Calculated properties

1. CaHfIr (P4/nmm): DFT (PBEsol) density of states within about 0.4 eV of the Fermi level 0.888 states/eV per atom
2. (110) CoPtNi2 surface (P4mm), 5.5 Å thick film: hybrid DFT (HSE06) density of states within about 0.2 eV of the Fermi level 0.334 states/eV per atom, spin polarisation near the Fermi level -22.48 %, largest spin moment on one atom 2.412 μB
3. CaPtSiGe2 (I4mm): WC density of states within about 0.2 eV of the Fermi level 0.326 states/eV per atom
4. TiVCoAl (F-43m), (110) surface, 4.2 Å film: DFT (PBEsol) theoretical band gap 0.00 eV
5. NaLiH2S2 (C2), Na_Li[0] defect, 24-atom supercell, referenced to the pure elements: r2SCAN+D4 (remark: doubtful: it includes the strain energy of another functional's geometry) formation energy 0.40 eV
6. BaCdOSe (P63mc), Al_Cd defect, 1 out of 8: DFT (r2SCAN) lattice constant a 4.327 Å, lattice constant c 12.51 Å, mean distance from the doped site to its nearest neighbour 1.715 Å, change in volume per atom -0.377 %
7. Ba2Au4Ga3Sn (P-4m2), V_Au[0] defect (site 3 of 3), 30-atom supercell, referenced to the pure elements: DFT (PBEsol) formation energy 1.61 eV
8. Al7P6As (R3m), V_Al[0] defect (site 6 of 7), 56-atom supercell, referenced to the pure elements: PET-OMat-S (machine-learned potential) formation energy 4.81 eV
9. (100) Zr2Sn surface (P4/nmm), 4.1 Å thick film: hybrid DFT (HSE06) (remark: doubtful: it includes the strain energy of another functional's geometry) surface energy 1.72 J/m2
10. Mg2NiBr6 (C2/m), Te_Br defect (next to 2 Mg and 1 Ni), 1 out of 18: r2SCAN+rVV10 lattice constant a 14.33 Å, lattice constant b 3.779 Å, lattice constant c 8.914 Å, mean distance from the doped site to its 3 nearest neighbours 2.741 Å, change in volume per atom 1.647 %
11. (100) Bi2Se2Te surface (Immm), 6.4 Å thick film: DFT-LDA (remark: doubtful: it includes the strain energy of another functional's geometry) surface energy 0.62 J/m2
12. PtTeCl2, Te_Pt[0] defect in a sheet, 32-atom host supercell: SOGGA ionization energy 6.59 eV
13. Ag6Zn6Sn (C2/m), V_Ag[0] defect (site 3 of 3), 26-atom host supercell: DFT-LDA density of states within about 0.4 eV of the Fermi level 0.289 states/eV per atom
14. CaSi2O5 (P-1), Sn substituting for Si (site 5 of 5), 1 in 8: DFT-LDA theoretical widest gap near the Fermi level 3.657 eV, theoretical gap between filled and empty levels 3.657 eV
15. Sc5O2 (P-1): DFT (PBEsol) density of states within about 0.4 eV of the Fermi level 1.056 states/eV per atom
16. Ba5AgZn4 (P4/mmm), (110) surface, 5.7 Å film: DFT-LDA (remark: doubtful: it includes the strain energy of another functional's geometry) surface energy 0.71 J/m2